Calculated properties

PBEsol gives Au2InSb (Pm) (remark: without LO-TO splitting) a maximum zone-center phonon frequency (no LO-TO splitting) of 141 1/cm.
PBEsol predicts that C2InMgTi4 (P-6m2) has a mean atomic volume of 15 A^3/atom.
HSE06+D3(BJ) gives Br6Cu2Mo (R-3) (+2.4% (0001) biaxial strain) (remark: doubtful) a calculated E_gap of 0.4 eV.
Measurements on Cl6Cs2Ti (Fm-3m) find a density of 3.28 g/cm³ (298 K). r2SCAN gives Cl6Cs2Ti (P-3m1) a unit-cell parameter a of 7.195 Å, a c-axis lattice parameter of 5.997 Å, a crystallographic density D_x of 3.251 g cm⁻³ and a mean distance to the closest neighbouring atom of 2.634 Å.
TPSSh predicts that BaHfO8V2 (P-3m1) has a calculated E_gap of 4.1 eV.
r2SCAN gives Ga3SiCN3 (Pm) an ε_s of 10.
PBEsol gives Hg2InAlI4 (P1) (+1.5% biaxial strain in the (001) plane) a calculated E_gap of 1.6 eV.
r2SCAN predicts that Hf4InGaC2 (P-6m2) has a mean atomic volume of 17 A^3/atom.
PBEsol predicts that Al2Se2Te (Immm) has an E_f of -0.6 eV atom⁻¹.
HSE06 predicts that CaO6V2 (C2/m) (under uniaxial strain of -0.5% in the [001] direction) has a calculated E_gap of 4.5 eV.
SevenNet-l3i5 (machine-learned potential) predicts that γ′-Ni3Al (Pm-3m) (+3.6% biaxial strain in the (110) plane) has a strain energy of 28.73 meV per atom and an avg. in-plane stress (+ = tension) of 10.86 GPa.
r²SCAN+D3(BJ) predicts that Cl6Cu2Sn (R3) (-3% (0001) biaxial strain) (remark: without LO-TO splitting) has a maximum zone-center phonon frequency (no LO-TO splitting) of 313 1/cm.
PBEsol gives Ge2NiPtTi2 (P-4m2) an average electron effective mass of 0.92 m_0.
r²SCAN+D3(BJ) predicts that K2S4SnSr (I-42m) has a m_h* (harmonic average over directions) of 1.508 m_0.
r²SCAN+D4 predicts that ordered Sr0.25Ca0.75O (P-43m) has a calculated E_gap of 3.4 eV.
PBEsol+SOC gives La2Co4Sb3As (Amm2) an electronic density of states near the Fermi level (within about 0.4 eV) of 0.756 states/eV per atom, a max. atomic spin moment m_s of 0.844 μ_B and a maximum magnitude of the site-projected orbital moment of 0.075 μ_B.